Simulation summary

## monoclinic ZrO2, lanthanum replacing zirconium, charge 0, spin 1/2, about C1 symmetry, nucleus: Zr with 7 O at 2.06 to 2.26 Å, 6.83 Å from the atom with the most spin
r2SCAN on HSE06 geometries results
remark: a lower, rearranged state exists; the isotropic part is numerically unsure by about 3 MHz; the isotropic part lacks core polarization; in a test radical the isotropic part was over 25% off the all-electron value
⁹¹Zr Fermi contact term A_iso: -2.04 MHz